monoclinic WVGe$_2$Si$_2$ in C2/m was studied in PBEsol+DMFT, where its max. long-lived d moment (PM state) equals 0.203 μ_B, its max. instantaneous d moment equals 1.825 μ_B and its quasiparticle mass enhancement equals 1.140.
Within hybrid DFT (HSE06), pyrite-type NiS$_2$ is found to have a calculated bandgap of 0.00 eV. Measurements on it find a band gap of 0.27 eV (vaesite, 300 K, approximate value).